Simulation summary

When O at the Σ7 twist grain boundary on the (111) plane of fcc Cu (1 solute atom per 1.16 nm²) is calculated with r2SCAN (remark: this method missed its lab check), the solute trapping energy at the most stable trap site relative to an interstitial site in bulk Cu, negative if trapped is -0.79 eV.